DFT results

[DD-PBE0 + transition-state theory with r2SCAN prefactors] H interstitial in 3:1:2 (In:Sn:Zn) amorphous In-Sn-Zn oxide, 145-atom cell, configuration 1 (remark: a learned potential made the glass; the activation energy is too high, to judge by measurements): effective activation energy of defect diffusion, charge state +1, 100 to 400 °C = 1.15 eV, log10 of the diffusion pre-exponential factor D0 in cm²/s, charge state +1, 100 to 400 °C = -2.3
[DFT-PBEsol] wurtzite ZnO with Se on 4.17% of the anion sites, stress-free, Zn48O46Se2 cell (remark: the same calculation in r2SCAN+rVV10 missed its lab check): optical dielectric constant normal to the c-axis = 5.48, ε∞ (E ∥ c) = 5.61
[rev-vdW-DF2//r2SCAN+rVV10] fluorinated rutile SnO2(110) surface with 4.7 terminal and 4.7 bridging F atoms per nm², in which 0.8 O atoms per nm² are then each replaced by 2 F, removal of one surface atom as SnF4(g), lateral cell area of 1.29 nm² (remark: not checked against measurements; a rebuilt layer, which a real surface needn't reach; an upper bound; sensitive to the slab's thickness): energy required for removal at the least strongly held site found, any ligands being taken from the surface = 5.19 eV
[DFT-PBEsol] Zn solute at the Σ7(321)[-111] STGB of fcc Cu, 0.96 nm² per solute atom (remark: only its sign in r2SCAN was checked against measurements): ΔW_sep per solute atom (Rice-Wang), as-cleaved solute site, negative for embrittlement = -0.10 eV
[detailed balance with unit sticking on RPBE//rev-vdW-DF2] AlH(CH3)2/Al3Ti(110) (Al-terminated) (remark: the same calculation in rev-vdW-DF2 missed its lab check on binding energies; some starts fell apart, so it may be short-lived): log10 of the desorption rate constant in s⁻¹ at 200 °C = 10.0, log10 of the desorption rate constant in s⁻¹ at 300 °C = 11.3, log10 of the desorption rate constant in s⁻¹ at 400 °C = 12.2
[PBE0-D3(BJ)//ωB97X-D3(BJ)] the gas-phase dissociative ionization e⁻ + SnMeEt → SnMe⁺ + C2H5 + 2 e⁻ (remark: not checked against measurements): 0 K thermochemical threshold energy = 8.86 eV
[LAK + Boltzmann transport with a constant mean free path] A15 V3Ir, r²SCAN geometry (remark: the same calculation in r2SCAN missed its lab check; the mean Hall coefficient's sign depends on the scattering that is assumed): normal Hall coefficient at 295 K (low field, negative for n-type conduction) = -0.738 ×10⁻¹⁰ m³/C
[rev-vdW-DF2] SiCl2SiCl3(ads) on Si-terminated WSi2(112), tetragonal phase (remark: some starts fell apart, so it may be short-lived): total net Bader charge summed over the adsorbate atoms = -0.27 e, work function shift on adsorption at 1 adsorbate per 1.24 nm² = 0.37 eV, highest-frequency harmonic mode of the adsorbate = 573 cm⁻¹